DFT results

When a substrate-free ZrO2 film with a thickness of 6 cation layers, cut parallel to the (001) plane of the polar Pca21 crystal (polar axis c, 1×2 cell, with 2 × (OH⁻ added on the positive face and H⁺ added on the negative face), doped with 1 Ce for Zr per 53 Å² cell, dopants in the outermost cation layer at the polarization's positive face) is calculated with r²SCAN on r²SCAN+rVV10 geometries (remark: not checked against measurements), the dopant solution energy per Ce atom, fluorite CeO2 consumed and monoclinic ZrO2 released is -0.207 eV per Ce.